Computed values

r2SCAN meta-GGA predicts that Fe₅Co₆Si (space group Immm) has an elastic stiffness C44 of 154 GPa, an elastic stiffness C55 of 83.3 GPa and an elastic stiffness C66 of 152 GPa.
r2SCAN meta-GGA predicts that TbOsB₂ (space group Pnma) has a modulus of rigidity of 135 GPa, an elastic modulus (E) of 335 GPa, a Poisson ratio (ν) of 0.24, a theoretical density of 12.3 g/cm³, a bulk modulus −V(∂P/∂V) of 216 GPa and a universal anisotropy index A^U of 0.18.